DFT results

We ran r2SCAN meta-GGA on a Ga atom (bonded to 4 O; 2.37 Å from the defect) at interstitial H (charge -1; as a hydroxyl; nearest metals Ga at 2.4 Å, Ga at 2.5 Å, Ga at 2.5 Å, In at 2.9 Å and Ga at 3.2 Å) in In-Ga-O in the amorphous phase (In:Ga at. ratio 1:2) (remark: not checked against measurements; a learned potential made the glass; metals trap two of the electrons, and in HSE06 such forms are almost never as stable as charge +1; without the cell's charged background, about 0.2 eV higher per unit of positive charge; with the core hole its sign may differ) and found that its initial-state Ga 1s core-level binding energy shift relative to the Ga average in the defect-free film is -0.12 eV and its initial-state Ga 1s core-level shift (CLS) from the same atom's binding energy in the pristine structure is -0.12 eV.
When a Ga atom (bonded to 4 O; 3.93 Å from the defect) at an O vacancy (charge 0; the missing O was bonded to 2 In and 1 Ga; nearest metals Ga at 1.4 Å, In at 2.0 Å, In at 2.0 Å, Ga at 3.1 Å and Zn at 3.1 Å) in amorphous InGaZnO4 of low density (4.75 g/cm³) is calculated with r2SCAN meta-GGA (remark: not checked against measurements; a learned potential made the glass; with the core hole its sign may differ), the initial-state Ga 1s core-level binding energy shift relative to the Ga average in the defect-free film is -0.12 eV and the initial-state Ga 1s core-level shift (CLS) from the same atom's binding energy in the pristine structure is -0.26 eV.
When a Ga atom (bonded to 4 O; 2.96 Å from the defect) at an O vacancy (charge +2; the missing O was bonded to 3 Ga; nearest metals Ga at 1.9 Å, Ga at 2.2 Å, Ga at 2.9 Å, Ga at 3.0 Å and Ga at 3.2 Å) in Ga2O3 with an amorphous structure is calculated with r2SCAN meta-GGA (remark: not checked against measurements; a learned potential made the glass; includes a lasting rearrangement of the glass; without the cell's charged background, about 0.2 eV higher per unit of positive charge; with the core hole its sign may differ), the initial-state Ga 1s core-level binding energy shift relative to the Ga average in the defect-free film is 0.28 eV and the initial-state Ga 1s core-level shift (CLS) from the same atom's binding energy in the pristine structure is 0.12 eV.
We ran r2SCAN meta-GGA on a Ga atom (bonded to 4 O; 3.51 Å from the defect) at an O vacancy (charge +2; the missing O was bonded to 1 Ga and 3 Zn; nearest metals Zn at 2.0 Å, Zn at 2.5 Å, Zn at 2.8 Å, Zn at 2.8 Å and Ga at 3.0 Å) in amorphous 1:3:6 indium-gallium-zinc oxide (remark: not checked against measurements; a learned potential made the glass; includes a lasting rearrangement of the glass; without the cell's charged background, about 0.2 eV higher per unit of positive charge; with the core hole its sign may differ) and found that its initial-state Ga 1s core-level binding energy shift relative to the Ga average in the defect-free film is 0.23 eV and its initial-state Ga 1s core-level shift (CLS) from the same atom's binding energy in the pristine structure is 0.04 eV.